{"compound": "Sc2Cu4SiGeC2", "space_group": "Amm2", "method": "AM05", "remark": "doubtful: it includes the strain energy of another functional's geometry", "formation enthalpy [eV/atom]": -0.07}
{"compound": "TiCrBr5", "space_group": "Immm, #71", "method": "DFT-r2SCAN", "formation enthalpy [eV/atom]": -1.16}
{"compound": "Pt2HfNbS8", "space_group": "C2/m, #12", "method": "rVV10", "formation enthalpy [eV/atom]": -0.92}
{"compound": "CuScSO", "space_group": "R3m, #160", "method": "DFT-PBEsol", "formation enthalpy [eV/atom]": -1.76}
{"compound": "Sc4TaCd5", "space_group": "P4/mmm", "method": "DFT-PBEsol", "formation enthalpy [eV/atom]": -0.14}
{"compound": "Ti5B6", "space_group": "Cmmm", "method": "mBEEF", "remark": "doubtful: it includes the strain energy of another functional's geometry", "formation enthalpy [eV/atom]": -0.89}
{"compound": "Al2Co5Fe", "space_group": "I4/mmm, #139", "method": "DFT-r2SCAN", "formation enthalpy [eV/atom]": -0.31}
{"compound": "ordered Sn0.2Ge0.8S0.4Te0.6", "space_group": "I4mm, #107", "method": "DFT-PBEsol", "formation enthalpy [eV/atom]": -0.11}
{"compound": "MoNb4", "space_group": "R-3m, #166", "method": "RPA@r2SCAN", "formation enthalpy [eV/atom]": -0.05}
{"compound": "IrScSi3", "space_group": "I4mm, #107", "method": "DFT (LDA)", "remark": "doubtful: it includes the strain energy of another functional's geometry", "formation enthalpy [eV/atom]": -0.68}
{"compound": "V6NiPd", "space_group": "Pm-3", "method": "RPA@r2SCAN", "formation enthalpy [eV/atom]": -0.15}
{"compound": "Pd12W", "space_group": "Im-3, #204", "method": "DFT-HSE06", "formation enthalpy [eV/atom]": -0.07}
{"compound": "Pb3SiO", "space_group": "Pm-3m, #221", "method": "LAK", "formation enthalpy [eV/atom]": -0.03}
{"compound": "Al3MoTi4", "space_group": "P4/mmm, #123", "method": "DFT-PBEsol", "formation enthalpy [eV/atom]": -0.33}
{"compound": "Pt3Nb2", "space_group": "I4/mmm, #139", "method": "DFT-r2SCAN", "formation enthalpy [eV/atom]": -0.68}
{"compound": "Fe2Mn2Pd3", "space_group": "R3m", "method": "MACE-MPA-0 (machine-learned potential)", "remark": "not the ground state", "formation enthalpy [eV/atom]": 0.06}
{"compound": "InCuSc2O5", "space_group": "P3m1, #156", "method": "DFT-r2SCAN", "formation enthalpy [eV/atom]": -2.47}
{"compound": "ZnCoZr2", "space_group": "P4/mmm, #123", "method": "DFT (LDA)", "remark": "not the ground state; doubtful: it includes the strain energy of another functional's geometry", "formation enthalpy [eV/atom]": -0.27}
{"compound": "Ni2Rh3Ba", "space_group": "P6/mmm, #191", "method": "PET-OMat-S (machine-learned potential)", "formation enthalpy [eV/atom]": 0.03}
{"compound": "In2AuPd", "space_group": "P-3m1, #164", "method": "DFT-HSE06", "remark": "doubtful: it includes the strain energy of another functional's geometry", "formation enthalpy [eV/atom]": -0.44}
{"compound": "TaHfSe4", "space_group": "P-3m1, #164", "method": "DFT (LDA)", "remark": "doubtful: it includes the strain energy of another functional's geometry", "formation enthalpy [eV/atom]": -1.03}
{"compound": "Al3AgY4", "space_group": "Pmm2, #25", "method": "DFT-PBEsol", "formation enthalpy [eV/atom]": -0.38}
{"compound": "SnAg2BaSe4", "space_group": "P-42c, #112", "method": "DFT-PBEsol", "remark": "doubtful: the cell's symmetry or starting geometry may have kept it from a lower structure", "formation enthalpy [eV/atom]": -0.59}
{"compound": "CrRuCo4Al2", "space_group": "R-3m", "method": "optB88-vdW", "remark": "doubtful: it includes the strain energy of another functional's geometry", "formation enthalpy [eV/atom]": -0.19}